DFT results

PBEsol gives Lu3AlO6 (Cm) a mean nearest-neighbour (NN) distance of lutetium for a coordination number of 4 of 2.180 Å.
r2SCAN predicts that LuScY2O6 (Cm) has a mean nearest-neighbour (NN) distance of lutetium for a coordination number of 4 of 2.164 Å.